Crystal; Space group; Case; Functional; Energy cost of the most favourable interchange of two atoms of different species [eV]
monoclinic ScMn2SbO6; C2/c; elements: metals; r2SCAN+U; 0.41
trigonal Th2CsAs2P; P3m1; -; r2SCAN+rVV10; 4.52
tetragonal DyRu2Ge2 (dysprosium ruthenium germanide); I4/mmm; elements: metals; r2SCAN meta-GGA; 3.19
orthorhombic Hf2N2Po; Immm; elements: metals; r2SCAN meta-GGA; 8.94